DFT results

crystal & space group & system & expt. & method & remark & work function φ [eV] \\
\hline
MgCu3Zn2 & P63/mmc & (10-10) surface, 3.6 Å film & - & HSE06 & doubtful & 4.02 \\
Sc2GeTe (11-20) & R3m & 7.9 Å slab & - & r2SCAN & - & 4.01 \\
Cu3Sn (100) & I4/mmm & 9.6 Å slab & - & r2SCAN+SOC & - & 4.55 \\
Sc3HfCu2 (110) & P4/mmm & 9.0 Å slab & - & r2SCAN+SOC & - & 3.41 \\
Mn2Co (001) & I41/amd & 5.2 Å slab & - & HISS & not the ground state; doubtful & 3.92 \\
YPt2Sn (10-10) & P63/mmc & 7.8 Å slab & - & r2SCAN & - & 3.80 \\
ScZrZn3 & - & (010) film, about 13 Å thick (on the ordered crystal's own axes) & - & PBEsol & - & 3.10 \\
Rh2Si (100) & Pnma & 5.4 Å slab & - & PBEsol & - & 4.51 \\
Ti4Nb3 & I4/mmm & (101) surface, 9.7 Å film & - & r2SCAN & - & 3.56 \\
Ba2GaSe (001) & Cmcm & 6.8 Å slab & - & PBEsol & - & 2.15 \\
ReO3 (10-10) & P6/mmm & 6.2 Å slab & ReO3 (Pm-3m): work function = 6.75 eV (film, polycrystalline) & HSE06 & - & 6.72 \\
SrCa2Al & P4mm & (110) surface, 8.2 Å film & - & r2SCAN & - & 2.92 \\
CaY2Pd (110) & P4/mmm & 10.0 Å slab & - & TM & - & 3.04 \\
TiWB2 (110) & Amm2 & 5.5 Å slab & - & r2SCAN & - & 4.41 \\
La2RhSn4 & Amm2 & (010) surface, 11.5 Å film & - & PBEsol & doubtful: the cell's symmetry or starting geometry may have kept it from a lower structure & 3.72 \\
Ta4CoAl (110) & P4/mcc & 8.8 Å slab & - & r2SCAN+rVV10 & - & 4.04 \\
Ta3WRu2 (101) & P4/mmm & 6.0 Å slab & - & HISS & - & 4.35 \\
CaCu2As2 (100) & P4/nmm & 6.2 Å slab & - & WC & - & 4.21 \\
VMo11 & - & thin film exposing the (001) face, ~13 Å thick ({110} of the parent cubic lattice), outermost Mo replaced by W & - & PBEsol & - & 4.92 \\
Ti2RhN (11-20) & R-3m & 5.8 Å slab & - & HSE06 & - & 3.48 \\
InGaAsSb (110) & P4mm & 13.4 Å slab & - & LDA & - & 4.48 \\
CN (010) & Pnnm & 15.8 Å slab & - & TASK & doubtful & 3.92 \\
Pd3Te2 & Cmcm & (110) surface, 3.7 Å film & - & HSE06 & - & 4.78 \\
ordered Hf0.5Ti1.5Ga (110) & Pmc21 & 9.5 Å slab & - & rev-vdW-DF2 & - & 3.59 \\